compound & case & method & result \\
\hline
gaseous Ru(C2H4)(CO)2 & name: dicarbonyl(ethylene)ruthenium & ωB97M-V//ωB97X-D3(BJ) & Ru 4d share of the orbital emptied by vertical ionization 78 %; C 2p share of the orbital emptied by vertical ionization 11 %; O 2p share of the orbital emptied by vertical ionization 8 %; root-mean-square radius of the orbital emptied by vertical ionization 1.4 Å \\
gaseous RuF & name: ruthenium monofluoride & ωB97M-V//ωB97X-D3(BJ) & Ru 4d share of the orbital emptied by vertical ionization 94 %; F 2p share of the orbital emptied by vertical ionization 5 %; root-mean-square radius of the orbital emptied by vertical ionization 1.1 Å \\